hexagonal AgCuAl<sub>2</sub>O<sub>4</sub> [P-6m2] by DFT-r2SCAN => average vibrational frequency of the silver atoms 141 cm-1, average vibrational frequency of the copper atoms 172 cm-1, average vibrational frequency of the aluminum atoms 423 cm-1, average vibrational frequency of the oxygen atoms 520 cm-1
Zn2MnO4 [P4322] by r²SCAN+U => average vibrational frequency of the zinc atoms 183 cm-1, average vibrational frequency of the manganese atoms 343 cm-1, average vibrational frequency of the oxygen atoms 463 cm-1
PbTi3O7 [P21/m] by DFT-r2SCAN => binding energy E<sub>b</sub> of the Frohlich hole polaron 295 meV
monoclinic AgInAl<sub>4</sub>Se<sub>8</sub> [C2] by r²SCAN+rVV10 and r²SCAN (remark: signs depend on the cell's orientation) => piezoelectric constant d34 -5.4 pC/N, piezoelectric constant d36 -2.4 pC/N
orthorhombic La<sub>3</sub>Mg<sub>2</sub>Ag<sub>3</sub>In [Amm2] by DFT-r2SCAN => SC transition temperature (mu star = 0.10) 2.6 K, SC transition temperature (mu star = 0.16) 1.3 K
MgB12C2 [Imma], at 300 K by DFT-r2SCAN => κ<sub>L</sub> 39 W m-1 K-1, κ<sub>lat</sub> without phonon-isotope scattering 45 W m-1 K-1, lattice contribution to the thermal conductivity with 100 nm grains 18 W m-1 K-1, phonon thermal diffusivity 16 mm²/s, volumetric heat capacity at constant volume 2.48 MJ/(m³ K), heat-capacity-weighted anharmonic linewidth-to-frequency ratio in percent 0.31
monoclinic sodium antimony disulfide [C2/c] by DFT-r2SCAN => vibrational Helmholtz free energy at 50 K 30 meV atom⁻¹, vibrational Helmholtz free energy at 100 K 25 meV atom⁻¹, vibrational Helmholtz free energy at 200 K 4 meV atom⁻¹, vibrational Helmholtz free energy at 298 K -28 meV atom⁻¹, vibrational Helmholtz free energy at 600 K -168 meV atom⁻¹, vibrational Helmholtz free energy at 1000 K -413 meV atom⁻¹
cubic Ca<sub>6</sub>Si<sub>2</sub>O [Fm-3m], mobile electrons by r²SCAN + spin-orbit coupling (remark: The undoped crystal's own electrons and holes change the coefficient by 10 μV/K or more up to 10¹⁸ per cm³ at 600 K and up to 10¹⁹ at 900 K, and the second set's often at heavier doping and lower temperature too. Those values hang on the gap, and on giving electrons and holes the same relaxation time. r2SCAN usually makes a gap too narrow. HSE06 gives these bands a gap of 0.73 eV) => maximum PF/τ at 300 K 5.0 ×10¹⁰ W/(m K² s), maximum PF/τ at 600 K 13 ×10¹⁰ W/(m K² s), maximum PF/τ at 900 K 31 ×10¹⁰ W/(m K² s)